crystal	space group	system	method	result	experiment
monoclinic Nb1 S4 Te4 W3	Pm, #6	biaxial ε∥ = -1.2%, (010) plane	r²SCAN+D3(BJ)	volume 22.1 Å³ per atom	-
L12 Fe3Ga	Pm-3m	spins alternating (111) planes	PBE	density of states within about 0.4 eV of the Fermi level 1.077 states/eV per atom; largest spin moment on one atom 1.751 μB	Fe3Ga (Fm-3m): ordered moment = 2.18 μB (for Fe, 298 K, site D)
Cd3STe2	Cm	+1.2% biaxial strain in the (001) plane	PET-OMAD-S (machine-learned potential)	volume 31.2 Å³ per atom	-
tetragonal C1 Ge2 O2	I4̄m2, #119	biaxial ε∥ = -0.8%, (001) plane	PBE+D3(BJ)	lowest optical phonon at the zone centre (negative if imaginary) 160.6 cm⁻¹; mean electronic relative permittivity 4.920	-